Within r2SCAN+rVV10, monoclinic ZnPtCl₆ [#5] is found to have a hole eff. mass (15° from [101]) of 1.1 mₑ, a hole eff. mass (15° from [10−1]) of 1.9 mₑ and a hole effective mass along b of 20 mₑ. C14H15FN2O2S [P-1] was studied in r2SCAN+rVV10, where its hole eff. mass (8° from [110]) equals 15 mₑ and its hole eff. mass (8° from [1−10]) equals 38 mₑ. Tl3Pb2USe6 [C2/m] was studied in r2SCAN+rVV10, where its effective mass of holes at 9° to the bc-plane normal equals 1.6 mₑ, its hole effective mass along b equals 2.2 mₑ and its hole effective mass m_h* at 9° from [001] equals 2.6 mₑ. monoclinic CsK₂Sr₂Cl₇ [#12] was studied in r2SCAN+rVV10, where its hole effective mass along b equals 4.3 mₑ, its hole effective mass at 11 degrees from the crystallographic a direction equals 16 mₑ and its hole effective mass m_h* at 11° from the (001) normal equals 25 mₑ.